When ordered Sr1.5Ca0.5IrAuIn4 [Cm] is calculated with HISS, the average DOS within approximately ±0.4 eV of the Fermi level is 0.370 states/eV per atom.
We ran HSE06 on a (10-11) film of La3Y2 (about 9 Å thick ({733} on the underlying cubic axes), with Lu for the outermost Y) and found that its computed VBM–CBM gap is 0.00 eV.
We ran r²SCAN on an I dopant on a S site (I(S)) (site 1 of 2) in a sheet of Pt3TeS4Se (1 in every 16 substituted) (remark: doubtful) and found that its WF is 4.30 eV.
We ran TM on the (100) facet of calcium peroxide [Pna21] (7.0 Å thick film) and found that its IP is 4.34 eV.
We ran HSEsol on the (100) facet of ordered BaSe0.5Te0.5 [Pmmn] (11.9 Å thick film) and found that its computed direct band gap is 2.096 eV.
When ordered TaPtAl0.75In0.25 [P-43m] is calculated with PET-OMat-S (machine-learned potential), the polycrystalline transverse sound velocity is 2.394 km s⁻¹ and the Debye characteristic temperature from elastic data is 298.7 K.
We ran r²SCAN+D3(BJ)+SOC on the (11-20) facet of TiHf2SiC4 [P3m1] (6.8 Å thick film) and found that its IP is 3.60 eV.
When the (100) facet of SrTeF6 [C2/m] (8.9 Å thick film) is calculated with PBEsol, the computed VBM–CBM gap is 4.84 eV.
When the neutral Ta vacancy (V(Ta)) in barium metatantalate [P4/mmm] (36 atoms/cell) is calculated with PBEsol+SOC (remark: doubtful: the moment doesn't fit the electron count, so bands are partly filled on this k-mesh), the net spin magnetization integrated over the cell is 0.783 μ_B, the highest spin magnetic moment among all atomic sites is 1.192 μ_B and the largest orbital moment magnitude on any atom is 0.012 μ_B.
When HfCa6Se8 [Fm-3m] is calculated with PBEsol, the hole effective mass (harmonic mean over directions) is 0.456 m₀, the Voigt–Reuss–Hill shear modulus is 30.06 GPa, the isotropic Young's modulus in the Voigt–Reuss–Hill (VRH) scheme is 74.00 GPa, the elastic constant C11 is 101.7 GPa, the elastic constant C12 is 17.88 GPa and the elastic constant C44 is 24.01 GPa.
When a Sb dopant on an As site (Sb(As)) in La4GeAs2 [I-42d] (1 in every 8 substituted) is calculated with BEEF-vdW, the average DOS within approximately ±0.4 eV of the Fermi level is 0.864 states/eV per atom.
When SnZn2Se2S2 [P2] is calculated with PBEsol, the hole effective mass (harmonic mean over directions) is 0.281 m₀, the median energy of optical excitations is 4.817 eV and the energy of mixing ΔE_mix (reference states: Zn2SnSe4 and Zn2SnS4, both in space group P-42m) is 4.897 meV atom⁻¹.